First-principles data

r²SCAN gives SrPt3P [P4/nmm] a highest phonon energy of 54 meV.
r2SCAN+rVV10 and r2SCAN predicts that beta-copper monoiodide [P-3m1] has a mean longitudinal polar phonon of 13 meV.
r2SCAN+SOC gives holes in NiSiTe [Pca21] (remark: The undoped crystal's own electrons and holes change the coefficient by 10 μV/K or more up to 10²¹ per cm³ at 300 K, up to 10²¹ at 600 K and up to 10²¹ at 900 K, and the second set's often at heavier doping and lower temperature too. Those values hang on the overlap, and on giving electrons and holes the same relaxation time. r2SCAN can close a real gap. HSE06 gives these bands no gap) a Seebeck coefficient at 600 K (doping 1e+18 per cm³) of 65 μV/K, a Seebeck coefficient at 600 K (doping 1e+19 per cm³) of 66 μV/K, a Seebeck coefficient at 600 K (doping 1e+20 per cm³) of 70 μV/K and a Seebeck coefficient at 600 K (doping 1e+21 per cm³) of 75 μV/K.
HSE06+SOC predicts that electrons in Hg3ZnS4 [P-43m] has a Seebeck coefficient at 600 K (doping 1e+18 per cm³) of -299 μV/K and a Seebeck coefficient at 600 K (doping 1e+19 per cm³) of -129 μV/K.
r²SCAN predicts that Ti [P6/mmm] has a mean on site force constant (Ti) of 112 N/m.
r²SCAN predicts that Tb3CuSnS7 [P63] has a strongest infrared line of 202 cm-1, a strongest infrared line's intensity of 991 km/mol, a total infrared intensity of 4598 km/mol and a highest polar longitudinal frequency of 397 cm-1.
HSE predicts that CaSnN2 [R-3m] has an electronic permittivity of 6.35, a refractive index of 2.52, a birefringence of 0.206, a reflectance below the gap of 0.186 and an electronic polarisability of 7.99 Å³ per formula unit.
r²SCAN predicts that HfZrGe2O8 [I-4m2] (at 600 K) has a lattice thermal conductivity (a) of 5.6 W/(m K), a lattice thermal conductivity (b) of 5.6 W/(m K) and a lattice thermal conductivity (c) of 6.2 W/(m K).
r2SCAN+SOC predicts that electrons in Ca3MgO4 [Pmmm] has a highest power factor over relaxation time (300 K) of 6.9 ×10¹⁰ W/(m K² s), a highest power factor over relaxation time (600 K) of 25 ×10¹⁰ W/(m K² s) and a highest power factor over relaxation time (900 K) of 51 ×10¹⁰ W/(m K² s).
GGA-PBEsol gives Fe6Si2B [P-62m] a phonon-limited resistivity at 300 K of 27.0 μΩ cm.
r2SCAN+SOC predicts that holes in Sn5O6 [P21/c] has a Seebeck coefficient at 600 K (doping 1e+18 per cm³) of 674 μV/K, a Seebeck coefficient at 600 K (doping 1e+19 per cm³) of 476 μV/K, a Seebeck coefficient at 600 K (doping 1e+20 per cm³) of 281 μV/K and a Seebeck coefficient at 600 K (doping 1e+21 per cm³) of 99 μV/K.
r²SCAN gives Y3Ag4Ge4 [Immm] a resistivity at 300 K (a) of 21 μΩ cm, a resistivity at 300 K (b) of 37 μΩ cm and a resistivity at 300 K (c) of 64 μΩ cm.